Simulation summary

formula	space group	case	theory	remark	result
ClHNa2	-	thin (11-20)-oriented layer, about 7 Å thick ({110} on the underlying cubic axes), with I for the outermost Cl	HSEsol	-	ionization potential (IP) 6.04 eV
Al3Ga3La2Pd2Pt2	P-3m1	-	DFT-PBE	doubtful: it includes the strain energy of another functional's geometry	formation energy -0.84 eV atom⁻¹
HfN5NbZr3	Cm	-	DFT-PBEsol	-	density of states within about 0.4 eV of the Fermi energy 0.332 states/eV per atom
ordered Ge0.5Si0.5O2	F222	-	DFT-PBEsol	-	calculated band gap 3.92 eV
C2NbSi	R3m	Vac_{C}^{0} (next to 3 Nb and 1 Si), 28-atom cell	DFT-PBEsol	-	density of states within about 0.4 eV of the Fermi energy 0.389 states/eV per atom
ordered HfSe1.5S0.5	Cm	nanosheet, 3 layers	DFT-PBEsol	-	CBM depth below vacuum 5.27 eV
MgCuAs	P4/nmm	Te substituting for As, 1 in 8	PBE+D3(BJ)	-	density of states within about 0.4 eV of the Fermi energy 0.120 states/eV per atom
CdCl2	R-3m	nanosheet, 3 layers	r2SCAN+D3(BJ)	-	cleaving energy 0.20 J m⁻²
ordered Sn0.5Ge0.5O2(001) slab	I41/a	10.9 Å film	HSE06@PBE	-	CBM depth below vacuum 6.63 eV
PPbSY(110) slab	P4/mmm	8.7 Å film	DFT-PBE	-	CBM depth below vacuum 3.12 eV
scheelite-type CaMoO4(001) slab	I41/a	8.7 Å film	DFT-PBE	-	γ_surf 0.38 J m⁻²
InNi2O6Sb	R3	Ti_{In}, 1 in 4	DFT-PBEsol	-	length of lattice vector a 5.182 Å; length of lattice vector c 13.98 Å; avg. dopant–NN distance (6 neighbors) 2.036 Å; change in average atomic volume -0.808 %
InAlTe3	R-3	Sn substituting for Al, 1 in 6	DFT-PBEsol	-	length of lattice vector a 7.225 Å; length of lattice vector c 19.69 Å; avg. dopant–NN distance (6 neighbors) 2.970 Å; change in average atomic volume 1.850 %
hcp Ir(10-10) slab	P63/mmc	14.1 Å film	DFT-PBEsol	-	density of states within about 0.2 eV of the Fermi energy 1.283 states/eV per atom
CdMgO4Zn2	Cm	Cu_{Zn} (site 2 of 2), 1 in 8	DFT-PBE	-	length of lattice vector a 12.19 Å; lattice parameter b 3.388 Å; length of lattice vector c 5.835 Å; avg. dopant–NN distance (4 neighbors) 2.032 Å; change in average atomic volume -0.334 %
AsCo(010) slab	Pnma	5.2 Å film	DFT-PBE	-	total magnetic moment per atom 0.17 μB per atom